{"formula": "GdCl2F", "sg": "C2/c", "xc": "r²SCAN", "computed minimum direct band gap [eV]": 3.94}
{"formula": "ScMgRu₄Ga₂", "sg": "No. 123", "xc": "r²SCAN", "volume-normalized absorption cross section of a small nanosphere in water (400–700 nm) [μm²/μm³]": 20, "volume-normalized absorption cross section of a small nanosphere in water (700–1350 nm) [μm²/μm³]": 5.8}
{"formula": "Li₂CaSiO₄", "sg": "No. 121", "xc": "HSE", "computed minimum direct band gap [eV]": 7.72, "computed band gap in the presence of spin-orbit coupling [eV]": 7.23}
{"formula": "Cs₂HgBe₂I₆", "sg": "No. 2", "xc": "r2SCAN+rVV10", "computed minimum direct band gap [eV]": 4.12, "computed band gap in the presence of spin-orbit coupling [eV]": 3.55}